We ran DFT (r2SCAN) on Os3MnLi (P4/nmm) and found that its density ρ is 13.93 g/cc, its E_compound − E_competing phases is 133 meV atom⁻¹, its cohesive energy is 5.74 eV/atom and its Fermi-level density of states is 0.71 per eV per atom. When Fe2Bi2O7 (Ima2) is calculated with DFT (r2SCAN), the density ρ is 7.87 g/cc, the E_compound − E_competing phases is 36 meV atom⁻¹ and the cohesive energy is 4.41 eV/atom. When AlMn3Ti4 (R-3m) is calculated with DFT (r2SCAN), the density ρ is 5.13 g/cc, the cohesive energy is 4.15 eV/atom and the Fermi-level density of states is 1.014 per eV per atom. When Pd5Ni (P4/mmm) is calculated with DFT (r2SCAN), the density ρ is 11.44 g/cc, the E_compound − E_competing phases is 2 meV atom⁻¹, the cohesive energy is 4.21 eV/atom and the Fermi-level density of states is 1.12 per eV per atom.